Calculated properties

Crystal  Symmetry  Case  Theory  Remark  Result
Ge-I  -  pair made of a substitutional In impurity and a substitutional S impurity, at the measured lattice, charge 0, spin 1/2, about C3v symmetry, nucleus: Ge with 4 Ge at 2.45 to 2.46 Å, 2.45 Å from the atom with the most spin, mean of 6 alike  HSE  the cell is far too small for this state; sensitive to the k-mesh; the isotropic part lacks core polarization  ⁷³Ge principal hyperfine coupling constant of smallest magnitude -5.84 MHz; intermediate-magnitude principal value of the ⁷³Ge hyperfine tensor -6.37 MHz; largest-magnitude principal value of the ⁷³Ge hyperfine tensor -7.47 MHz
β-Ga2O3  -  Ir substitutional on Ga, on the Ga site with 6 O neighbours at a mean 2.00 Å, net spin 2 μB at charge +2 and 1 μB at charge +1  HISS  this method missed its lab check  (+1/+2) CTL above the VBM 1.42 eV; (+1/+2) CTL below the CBM 3.97 eV
added Ti atom in a-W39Si23N38  -  relaxed from the largest voids, mean over sites  r²SCAN  this method missed its lab check; a learned potential made the glass; the glass settled further at some sites; single hops understate the barrier to diffusion  smallest single-jump activation barrier 1.85 eV
ordered In0.5Ga0.5As  -  struck In lattice atom, CuAu-ordered zinc blende structure, bonded to 4 As, 144-atom cell at 0 K, kicked about 3° off [-1-1-1], 67° from pointing at a bonded neighbour, on a line that passes 2.1 Å from the As atom 4.3 Å ahead, one trajectory after a recoil of 9.09 eV  r²SCAN molecular dynamics  may be off, as a trajectory didn't conserve energy well  minimum Ga–In pair separation r_min attained in the simulation box 2.69 Å; In–In distance of closest approach in the simulation cell 2.70 Å
monoclinic HfO2  P21/c  S on O's site next to Si on Hf's site, charge +1, spin 1/2, on the O site with 4 Hf at a mean 2.20 Å, about C1 symmetry, nucleus: O with 3 Hf at 2.03 to 2.15 Å, 3.14 Å from the atom with the most spin  HSE  this charge is never the stable one  ¹⁷O principal hyperfine coupling constant (smallest in magnitude) -2.21 MHz; intermediate-magnitude principal value of the ¹⁷O hyperfine tensor -2.32 MHz; principal component of A(¹⁷O) with the largest absolute value -14.0 MHz; core-polarization contribution to the ¹⁷O isotropic hyperfine coupling constant 3.14 MHz
otherwise H-terminated Si(110)  -  reaction SiH2Cl2(g) → SiHCl2* + H* (dissociative adsorption) at two top atoms that face each other across a trough (bare Si and bare Si), 1.25 nm² cell  transition-state theory on rev-vdW-DF2//r²SCAN+rVV10  r2SCAN+rVV10 missed its lab check on barriers; a barrierless path may exist  log₁₀ of the rate of crossing the barrier from the gas, per free site, in s⁻¹, at p = 1 Torr and T = 400 °C 3.8; log₁₀ of the rate of crossing the barrier from the gas, per free site, in s⁻¹, at p = 1 Torr and T = 600 °C 3.4; log₁₀ of the rate of crossing the barrier from the gas, per free site, in s⁻¹, at p = 1 Torr and T = 800 °C 3.2; log₁₀ of the rate of crossing the barrier from the gas, per free site, in s⁻¹, at p = 1 Torr and T = 1000 °C 3.1
(CH3)2NNH2* → N(CH3)2* + NH2* on the Ru(0001) surface with 1.3 PhEt nm⁻² preadsorbed  -  1.59 nm² cell, PhEt: ethylbenzene  rev-vdW-DF2  this method missed its lab check on clean surfaces' barriers  forward activation barrier from the adsorbed reactant 0.36 eV
the reactant complex of the gas-phase protolysis Co(acac)2 + H2O2 → Co(acac)(OOH) + Hacac  -  quartet; Hacac: acetylacetone (enol), acac: acetylacetonate  ωB97X-D3(BJ)  -  length of the Co–O bond that is cleaved in the reaction 1.94 Å; Mayer bond order for the cobalt–oxygen bond that undergoes cleavage in the reaction 0.95; length of the H–O bond that is cleaved in the reaction 0.98 Å; Mayer bond order for the hydrogen–oxygen bond that undergoes cleavage in the reaction 0.95; cobalt–oxygen distance for the bond that the reaction forms 3.60 Å; bond order (Mayer) of the Co–O bond formed on going from reactants to products 0.00
amorphous In-Ga-Zn oxide (In:Ga:Zn = 5:1:6)  -  O atom (bonded to 2 In and 2 Zn; 3.63 Å from the defect) at an O vacancy holding one H (charge -1; as H on metal; the missing O was bonded to 2 In and 1 Ga; nearest metals Ga at 1.6 Å, In at 1.7 Å, In at 2.4 Å, Zn at 3.3 Å and Zn at 3.7 Å)  HSE06 on r²SCAN geometries  such values missed their lab check; a learned potential made the glass; it may ionize in a larger cell; metals trap two of the electrons, and in HSE06 such forms are almost never as stable as charge +1  C_Q(¹⁷O) 4.51 MHz
aqueous reaction GeF3-OSi(OH)3 + H3PO4 (Ge–O cleavage, Ge silicate cluster model)  -  3 further explicit waters, etchant at 1 mol/L, associative path  PBE0-D3(BJ)/SMD//B3LYP-D4  this method missed its lab check; in ωB97M-V/SMD it lies below a neighboring minimum, so is no barrier from that side  free energy of the H-transfer transition state TS4 relative to the isolated reactants at 25 °C -37.9 kJ mol⁻¹; TS5 Gibbs free energy w.r.t. reactants at infinite separation (H transfer, 25 °C) -32.3 kJ mol⁻¹
tetragonal Al3Nb  No. 139  vacancy-mediated Sb diffusion, on Al's site, paired with a vacancy of Al  RPBE on r²SCAN geometries  the same calculation in r2SCAN missed its lab check  Ea for diffusion at constant cv 0.32 eV
gaseous TiF4(NCMe)  -  name: (acetonitrile)tetrafluorotitanium  binary-encounter-Bethe (BEB) theory on G0W0 levels//ωB97X-D3(BJ)  not checked against measurements  σ_ion (total, electron impact, 15 eV) 0.233 Å²; σ_ion (total, electron impact, 20 eV) 2.63 Å²; σ_ion (total, electron impact, 30 eV) 7.02 Å²; σ_ion (total, electron impact, 50 eV) 11.5 Å²; σ_ion (total, electron impact, 70 eV) 13.3 Å²; σ_ion (total, electron impact, 100 eV) 14.0 Å²
ordered Hf0.5Zr0.5O2  No. 4  interstitial K, an ordered alloy  HSE  a lower state may be missing; the carriers may be the host's own; a further charge may be stable; this method missed its lab check  maximum stable charge state 1 e; lowest stable charge state q 0.00 e
the reaction CH* → C* + H* on Ir(111) precovered with 9.7 O per nm²  -  1.03 nm² cell  r²SCAN+rVV10//rev-vdW-DF2  the same calculation in rev-vdW-DF2 missed its lab check on clean surfaces' barriers; the barrier may be too high, as the path starts above the reactants' lowest state; the layer rearranges into a higher form than its reference, and a lower one may exist; the search may have missed a lower arrangement of the layer  transition-state destabilization relative to the clean surface, both energies referenced to the gas (positive = less stable) 1.63 eV
interstitially incorporated Ge in H-containing amorphous SiBCN (8% H)  -  Fermi level at mid-gap  r²SCAN+rVV10 on r²SCAN geometries  not checked against measurements; the glass is a bond-switching model; no lower charge was tried; the guest binds to a flaw of the glass in some cells  lowest-energy charge state 0.00 e
hexagonal ZrB2  No. 191  Os impurity, rich limits set by the pure elements or spontaneous vacancies, ignoring other compounds  RPBE on r²SCAN geometries  the same calculation in r2SCAN missed its lab check; may not be converged with the cell's size; this route is in doubt  activation energy for Zr-vacancy-mediated diffusion at equilibrium under Zr-rich conditions, referenced to the most stable site 9.46 eV; activation energy for Zr-vacancy-mediated diffusion at equilibrium under B-rich conditions, referenced to the most stable site 6.27 eV
otherwise bare (001) surface of tetragonal β-Mo2N-type W2N with adsorbed OH  -  coverage 0.68 per nm², intact  r²SCAN+rVV10  the clean slab may have lower forms; the surface is metastable, as it has a lower form; a bond of the surface opens  q_ads (Bader, net) -0.64 e; adsorption-induced work function change -0.11 eV; adsorbate spin magnetic moment from Hirshfeld partitioning (absolute value) 0.00 μ_B
amorphous SiO2 surface with 1.4 free OH/nm²  -  etch step (*O)2SiF2 + Cl2(g) → (*O)SiClF2 + *OCl (Cl2 breaking the Si-O back bond; once the site has reacted with 1 HF), at the Si that starts bonded to F at 1.58, F at 1.58, O at 1.59 and O at 1.61 Å, whose 1.61 Å bond breaks, 1.45 nm² cell  HSE06-D3(BJ)//r²SCAN+rVV10 with a ωB97M-V cluster correction  r2SCAN+rVV10 missed its lab check on barriers; a lower path may exist; one patch of a glass that a learned potential made; one site of one small amorphous model; other bonds change too; the surface is metastable, as it has a lower form  Ea (from the adsorbed state) 3.37 eV; transition-state energy relative to the separated reactants 3.01 eV; reverse barrier 2.49 eV; overall Ea (max. rise from any state to a later state) 3.37 eV
the reactant complex of the gas-phase abstraction Rh(EtCp)(cod) + CH3 → Rh(cyclo[C(CHCH3)CHCHCHCH])(cod) + CH4  -  doublet; cod: 1,5-cyclooctadiene  r²SCAN-D4//ωB97X-D3(BJ)  not checked against measurements  298 K enthalpy referenced to the isolated reactants -2.3 kJ mol⁻¹
wurtzite GaN  -  pair made of a Cd substitutional on Ga and a Cd substitutional on Ga, net spin 1 μB at charge -1 and 0 μB at charge -2  HISS  the pair isn't bound at some charges; from an extrapolated curve; such barriers missed their lab check, and real ones can be far lower  classical barrier for hole capture at charge state -2 (configuration-coordinate diagram) 1.02 eV
zinc-blende AlSb  -  interstitial H, charge +1  r²SCAN  rough, as an atom is too loosely held to be harmonic  H–Al stretching force constant for the nearest Al atom 2.6 eV/Å²; H–Sb stretching force constant for the nearest Sb atom 7.6 eV/Å²; H–Sb stretching force constant for the 2nd to 4th nearest Sb atoms 0.4 eV/Å²; radial H–Al force constant kr (2nd closest neighbouring Al atom) 0.2 eV/Å²; spring constant for stretching between hydrogen and the 3rd to 4th closest aluminum atoms 0.2 eV/Å²
amorphous-phase TiSi2O6  -  reaction Si-O + H2O → Si-OH + H-O of one molecule with one Si-O bond, at one 1.64 Å bond picked for a low product, with the attacked Si bonded to 4 O, and the leaving O to 1 Si and 1 Ti at an angle of 140° to the bond  r²SCAN on r²SCAN+rVV10 geometries  barely checked against measurements; a learned potential made the glass; other bonds change too; probably about 0.2 eV too low, to judge by coupled cluster on molecules; the search is unsure in glasses with a metal; includes the molecule's move from another atom, where it may react more easily  reaction barrier measured from the molecule's most stable state beside the bond 1.13 eV
(001)-(2×1) surface of Ge, clean away from the reaction site  -  reaction F* + H* → HF(g) (recombinative desorption) at facing atoms of two dimer rows (Ge-F and Sn-H), 2.56 nm² cell  RPBE//r²SCAN+rVV10  r2SCAN+rVV10 missed its lab check on barriers  Ea 1.24 eV; reverse barrier from the adsorbed products 0.93 eV
amorphous InZnO_x (In/Zn = 1/3)  -  O atom (of a hydroxyl; neighbours Zn at 1.97 Å (which has 4 O), Zn at 2.00 Å (4 O), Zn at 2.05 Å (4 O); H at 1.017 Å; 1.02 Å from the defect) at two interstitial H from a split H2 (charge 0; as one H on metal and a hydroxyl; the metals nearest to either H are Zn at 1.6 Å, Zn at 2.3 Å, Zn at 2.4 Å, Zn at 2.4 Å and Zn at 2.6 Å)  r²SCAN ΔSCF  a learned potential made the glass  oxygen 1s core-level binding energy minus its mean value in the film without defects 2.05 eV
Mo(110) with no preadsorbed species  -  band of the Ti-Cl stretch of Cl bonded to Mo and Ti (one mode per cell) at the reacting site before the step TiCl3* → TiCl2* + Cl* (earlier: TiCl4 dissociates at its bond to Cl), 1.1 nm² cell  r²SCAN+rVV10  -  average bond length for the stretching mode 2.316 Å; Cartesian spring constant between the bonded atoms along the internuclear axis 7.9 eV/Å²; contribution of the assigned motion to the band 77 %
w-AlN  -  pair made of a Li substitutional on Al and an O substitutional on N, charge 0, spin 1/2, about Cs symmetry, nucleus: Al with 4 N at 1.87 to 1.91 Å, 1.89 Å from the atom with the most spin, mean of 2 alike  HSE  -  e²qQ/h of ²⁷Al 5.43 MHz; EFG asymmetry parameter η 0.44; Voronoi spin population of the atom -0.003 electrons; s contribution to the site's PAW-sphere spin magnetisation -0.003 electrons; local p-channel spin population (PAW-sphere projection) -0.005 electrons; d-projected spin magnetization within the atom's PAW sphere 0.003 electrons
hexagonal ZnO  No. 186  wurtzite structure, under a constant hydrostatic pressure of 8 GPa, in tension along [2-1-10], other stresses relaxed, stress and strain counted from the hydrostatic state  GGA-PBEsol  -  true tensile stress at 14.2% strain 10.5 GPa; true tensile stress at 14.6% strain 10.6 GPa; true tensile stress at 15% strain 10.6 GPa; true tensile stress at 15.3% strain 10.5 GPa; true tensile stress at 15.6% strain 10.2 GPa; true tensile stress at 16.2% strain 9.76 GPa
the aqueous cleavage of the Si-O bond of Si(OH)2F-OSi(OH)3 (a cluster model of SiO2) by HF  -  1 further explicit water, etchant at 1 mol/L, associative path  ωB97M-V/SMD//B3LYP-D4  this method missed its lab check  electronic energy change on forming the reactant complex from the isolated reactants -35.8 kJ mol⁻¹; electronic energy of TS1 (Si–F bond formation and H transfer) relative to the separated reactants -13.1 kJ mol⁻¹; ΔEel (separated reactants → INT1 adduct) -35.7 kJ mol⁻¹; electronic energy of the second transition state (hydrogen transfer) with respect to the isolated reactants -35.8 kJ mol⁻¹; electronic energy of the adduct intermediate IM2 with respect to the separated reactants -43.5 kJ mol⁻¹; electronic energy change from the separate reactants to transition state 3 (2 hydrogen transfers) -4.8 kJ mol⁻¹
bare bixbyite Y2O3(111)  -  recoil ejection of O from the surface, kick along the outward normal to the O atom, which has 3 O-Y bonds to the surface and is outermost, 1.94 nm² cell at 0 K  r²SCAN molecular dynamics  not checked against measurements  estimated residual outward kinetic energy of O after escape, for a recoil energy of 10.19 eV 0.33 eV; estimated residual outward kinetic energy of O after escape, for a recoil energy of 13.69 eV 3.91 eV
zinc-blende InP  -  antisite P on the In sublattice, net spin 0 μB at charge +2 and 1 μB at charge +1  r²SCAN  such values missed their lab check  lattice relaxation energy in charge state +2, starting from the relaxed structure of charge state +1 0.43 eV; Huang-Rhys parameter for charge state +2, from the relaxed geometry of charge state +1 20; effective vibrational energy ħΩ of the charge +2 state along the +2/+1 configuration coordinate 21 meV; lattice relaxation energy in charge state +1, starting from the relaxed structure of charge state +2 0.24 eV; Huang-Rhys parameter for charge state +1, from the relaxed geometry of charge state +2 16; effective vibrational energy ħΩ of the charge +1 state along the +2/+1 configuration coordinate 13 meV
surface reaction cyclo[CH2CHCHCH2CHCHCHCH](ads) → cyclo[CH2CHCHCHCHCHCHCH](ads) + H(ads) on Rh(100)  -  -  harmonic transition-state theory on RPBE//rev-vdW-DF2  -  200 °C forward rate constant, log10(k/s⁻¹) 7.1; 300 °C forward rate constant, log10(k/s⁻¹) 8.1; 400 °C forward rate constant, log10(k/s⁻¹) 8.8; log₁₀(k_−1/s⁻¹), reverse step, per site with θ = 1 for each reacting adsorbate, T = 300 °C 3.1; log10 γ at 300 °C, γ = reaction probability per gas-surface collision 0.0
cubic ordered ZnSe0.25S0.75  No. 215  vanadium substitutional on Zn, an ordered alloy  r²SCAN  -  unpaired electron count at charge +1 2; unpaired electron count at charge 0 3; on-site magnetic moment of V in the +1 charge state, integrated over the PAW sphere 1.88 μ_B; on-site magnetic moment of V in the 0 charge state, integrated over the PAW sphere 2.51 μ_B